{"compound": "YLiSeTe", "space_group": "R3m", "method": "DFT (r2SCAN)", "formation energy from the elements [eV per atom]": -1.8}
{"compound": "Cu2VTeS3", "space_group": "Cm", "method": "r2SCAN+D3(BJ)", "shortest Te–neighbor distance in the first coordination shell [Å]": 2.541, "maximum distance from Te to its first-shell neighbors [Å]": 2.550}